DFT results

Ga$_{3}$NPAs (P3m1, no. 156), +3.6% (11$\bar{2}$0) biaxial strain, out-of-plane dimension fixed by DFT-PBEsol -> calculated E$_{g}$ 0.00 eV